First-principles data

DFT (r2SCAN) gives Ag3CsS2 [#12] a density of 5.89 g/cm³, an energy above competing phases of 21 meV/atom and a cohesive energy of 3.04 eV/atom.
DFT (r2SCAN) gives LiPdH [P4/mmm] a density of 6.29 g/cm³, an energy above competing phases of -8 meV/atom and a states at Fermi level of 0.17 per eV per atom.
r2SCAN+rVV10 gives In2HgS2 [#187] a net magnetic moment of 0.0 μB per atom.
DFT (r2SCAN) predicts that GaZn2AgSe4 [#121] has a density of 5.45 g/cm³, an energy above competing phases of 9 meV/atom and a cohesive energy of 3.03 eV/atom.
r2SCAN+rVV10 gives WOSBr6 [#5] a density of 4.69 g/cm³, an energy above competing phases of 49 meV/atom and a cohesive energy of 3.21 eV/atom.
derived from perturbation theory for the dielectric response (r2SCAN) predicts that Pd2TiTe2 [I-42d] has a largest principal refractive index of 4.36 and a mean Born charge of Pd of -2.03 e.
r2SCAN+rVV10 gives VNbS4Br4 [#5] a static dielectric constant of 7.
hybrid DFT (HSE06) predicts that antimony telluroiodide [#12] has a theoretical least direct gap of 1.70 eV.
r2SCAN+rVV10 predicts that NaCu2NbS4 [P-42m] has a lowest optical vibration at Γ of 87 cm⁻¹ and a highest vibration at Γ, with the longitudinal shift of 470 cm⁻¹.
hybrid DFT (HSE06) predicts that ZnSr2As2 [#59] has a theoretical band gap of 0.8 eV.
phonons alone in PBEsol, at 300 K predicts that InAg6Li [#225] has a mean free path of electrons at 300 K of 24.4 nm.
HSE06+D3 gives wurtzite GeSi [P63mc] a formation energy of 0.0 eV per atom.